Computed values

When Al(CH3)2Cl(ads) → Al(CH3)2(ads) + Cl(ads) on Al3Ta(110) (Al termination, Al precoverage 17.2 nm⁻²) (in-plane cell area 1.4 nm²) is calculated with rev-vdW-DF2 (remark: this method missed its lab check on clean surfaces' barriers; the clean surface was searched harder than the layer; the clean surface's value is doubtful), the TS energy shift, covered minus clean surface, gas-referenced is 0.20 eV.
We ran r2SCAN+rVV10 on the etch step (*NH)2(*O)SiF + HF(g) + NH3(g) → (*NH)(*O)SiF2···*NH2 + NH3(g) (HF adding across the Si-N back bond, with NH3 as the proton's relay; NH in place of two of the site's O neighbours) on hydroxylated low-cristobalite SiO2(101) with 4.9 non-geminal silanols per nm² (surface area of 1.63 nm² per cell) (remark: this method missed its lab check on barriers; a higher saddle may lie on the way; the saddle covers only a later part of the step; the saddle covers only part of the step) and found that its E_a,rev (from the adsorbed products) is 0.18 eV.
We ran r2SCAN+rVV10//rev-vdW-DF2 on the reaction Rh(CH2CHCH2)(CO)2* → Rh(CO)2* + CH2CHCH2* on Rh(211) precovered with 7.5 CO per nm² (1.07 nm² cell) (remark: the same calculation in rev-vdW-DF2 missed its lab check on clean surfaces' barriers; the layer rearranges into a higher form than its reference, and a lower one may exist; the slab's lower magnetic state isn't used) and found that its E_a from the adsorbed reactant is 0.78 eV and its apparent activation energy relative to the gas-phase reactant is -2.52 eV.
When the gas-phase ligand-exchange reaction SiHCl2CH2CH3 + Zn(C2H5)2 → SiHCl(CH2CH3)2 + Zn(C2H5)Cl is calculated with ωB97X-D3(BJ), the Si-C distance (new bond, first product) is 1.86 Å, the Si-C Mayer BO (bond formed, product 1) is 1.09, the partial atomic charge (Hirshfeld) on Si in product 1 is 0.36 e, the interatomic distance R(Zn-Cl) of the newly created bond in the second product is 2.11 Å, the Mayer bond order of the second product's new zinc–chlorine bond is 1.02 and the q_Hirshfeld(Zn) in product 2 is 0.50 e.
We ran HSE06 on a Si dangling bond (backed by three C) with N in place of the Si near the interface of SiO2 on the polar faces of 4H-SiC (model 2) (0.8 Å from the SiO2/4H-SiC(0001) Si-face interface (interface 1), on the 4H-SiC side) (remark: one site in one model; this method missed its lab check) and found that its isotropic 14N hyperfine parameter at the most spin-polarized atom in charge state -1 is 56.2 MHz.
We ran rev-vdW-DF2 with HSE06 band edges on aluminum-site palladium in AlGa7As8 (F-43m) (ordered alloy, chemical potentials referenced to the elemental phases) (remark: not checked against measurements) and found that its E_form (E_F at midgap) is 2.09 eV and its defect charge state q (E_F at midgap) is 0.00 e.
When interstitial hydrogen neighboring a substitutional bismuth impurity in α-germanium (at the measured lattice, charge 0, C3v symmetry, local vibrational mode: the highest of 2, mainly a stretch of Ge-H) is calculated with r²SCAN (remark: the cell may be too small), the fraction of the mode's kinetic energy localized on the defect's H atom is 0.99 and the tilt of the defect H atom's oscillation direction away from ⟨111⟩ is 0 degrees.
We ran rev-vdW-DF2 on the F in-diffusion saddle point for the Si termination of PtSi(011) (b < a < c, 1.3 F/nm², between the shallow (≤ 2.37 Å) and deeper (2.37–4.73 Å) most stable sites) and found that its F height above the topmost atoms of the clean surface is -4.44 Å, its closest fluorine–silicon contact distance is 1.65 Å and its AIM atomic charge q_F is -0.90 e.